First-principles data

Formula; Space group; Case; Functional; Mean isomer shift against CaSnO3 or SnO2 [mm/s]
SrNiSn3; Cmmm; Mössbauer signal from 119Sn nuclei; DFT-r2SCAN; 1.99
Sc2Ag3Sn3; Pmmm; Mössbauer signal from 119Sn nuclei; DFT-r2SCAN; 2.07
Y3Pt2Sn3; Cmcm; 119Sn Mössbauer spectrum; DFT-r2SCAN; 1.67
Ca2CoSn2; C2/m; Mössbauer signal from 119Sn nuclei; DFT-r2SCAN; 1.89
NiIr2Sn4; R-3m; Mössbauer signal from 119Sn nuclei; DFT-r2SCAN; 1.74
Nd3Au6Sn5; Pmmn; Mössbauer signal from 119Sn nuclei; DFT-r2SCAN; 1.88
CaSn5; Immm; 119Sn Mössbauer spectrum; DFT-r2SCAN; 2.49
Y3AuSn3; C2/m; 119Sn Mössbauer spectrum; DFT-r2SCAN; 1.83
SrPt2Sn4; Pnma; Mössbauer signal from 119Sn nuclei; DFT-r2SCAN; 2.15
Ca2NiIrSn4; Amm2; Mössbauer signal from 119Sn nuclei; DFT-r2SCAN; 1.89
Sr2MnPt3Sn4; P-4m2; Mössbauer signal from 119Sn nuclei; DFT-r2SCAN; 1.71
YMnSn2; Pbam; Mössbauer signal from 119Sn nuclei; DFT-r2SCAN; 1.97
Sc2Nb4Sn3C3; C2/c; Mössbauer signal from 119Sn nuclei; DFT-r2SCAN; 2.03
KSn2Se4; Cm; Mössbauer signal from 119Sn nuclei; r²SCAN+rVV10; 1.99
BaRhPdSn2; P4/nmm; 119Sn Mössbauer spectrum; DFT-r2SCAN; 1.90
Pr3Mn4Sn4; Immm; Mössbauer signal from 119Sn nuclei; DFT-r2SCAN; 1.72
Ca2Pd4AlSn3; P-4m2; Mössbauer signal from 119Sn nuclei; DFT-r2SCAN; 1.75
Sn2O(CO3); P212121; Mössbauer signal from 119Sn nuclei; DFT-r2SCAN; 3.36
Ca2Au2Sn3; C2/m; Mössbauer signal from 119Sn nuclei; DFT-r2SCAN; 2.26
La2IrSn8; P4/mmm; Mössbauer signal from 119Sn nuclei; DFT-r2SCAN; 2.36
Y3CuSn3; C2/m; Mössbauer signal from 119Sn nuclei; DFT-r2SCAN; 1.81
Y2FeSn6; Cmmm; Mössbauer signal from 119Sn nuclei; DFT-r2SCAN; 2.10
Sc9Sn3N2; P-3m1; Mössbauer signal from 119Sn nuclei; DFT-r2SCAN; 1.57
Mg6Sn5Bi; Immm; Mössbauer signal from 119Sn nuclei; DFT-r2SCAN; 2.48
Ca5AgSn4; P4/mmm; Mössbauer signal from 119Sn nuclei; DFT-r2SCAN; 2.21
Ca2PdCu3Sn4; P-4m2; Mössbauer signal from 119Sn nuclei; DFT-r2SCAN; 1.89